Simulation summary

At the PBE+U level, Mn3Na2Te3O16 [C2, No. 5] shows a net moment of 0.38 μB per atom.
At the SevenNet-l3i5 (machine-learned potential) level, FeCoPt3Ni3 [P-4m2] shows a volume of 12.7 Å³ per atom.
According to r²SCAN, AgNiTaO4 [P4322] has a largest spin moment on one atom of 1.720 μB.
At the LDA level, Pb2LiCsCl6 [P4/mmm, No. 123] shows an energy of formation of -1.42 eV per atom.
According to PBEsol, Ti2Ni2Cu2Al9 [P3m1] has a lattice constant a of 4.100 Å, a lattice constant c of 15.75 Å, a density of 4.223 g/cm³, a mean distance to the nearest neighbour of 2.484 Å, a shortest distance from Cu to its first shell of neighbours of 2.417 Å and a longest distance from Cu to its first shell of neighbours of 3.120 Å.
At the vdW-DF-cx level, L11 PtCu [R-3m] shows a density of states within about 0.2 eV of the Fermi level of 0.420 states/eV per atom and a mean Fermi velocity of 7.491 10⁵ m/s.
According to PBE, ZnEu2Se3 [I4/mmm, No. 139] has a volume of 26.7 Å³ per atom.
According to PBE, LiMoN2 [R3m] (+1% biaxial strain in the (10-10) plane) has a volume of 9.9 Å³ per atom.
At the r²SCAN level, a two-dimensional structure of Bi4SSe5 (remark: doubtful) shows an electron affinity of 4.91 eV.
According to MACE-MPA-0 (machine-learned potential), MgGeN2 [P3m1, No. 156] has a bulk modulus of 129 GPa.
At the PBE level, HfSn3F10 [Pmmm, No. 47] (pressure: 3 GPa) (remark: doubtful) shows a hole mass (harmonic mean over directions) of 2.056 m_e.
According to MACE-MPA-0 (machine-learned potential), YIn2Ga9N12 [P1] (+3% biaxial strain in the (010) plane) has an energy relative to the unstrained cell of 17.40 meV/atom and a mean in-plane stress, positive in tension of 6.984 GPa.
According to HSE06@PBE, LiCO2 [P21/c, No. 14] has a calculated band gap of 5.07 eV.
At the PBE level, hexagonal La2O3 [P-3m1] (at 3 GPa) (remark: doubtful) shows a mean distance to the nearest neighbour of 2.434 Å.
According to PBEsol, Al4Cu3LiO8 [C2, No. 5] (-1% (010) biaxial strain) has an energy relative to the unstrained cell of 1.531 meV/atom and a mean in-plane stress, positive in tension of -1.998 GPa.
At the HSE06@PBE level, GaAlAsP [Pmm2, No. 25] shows a calculated smallest direct gap of 2.145 eV.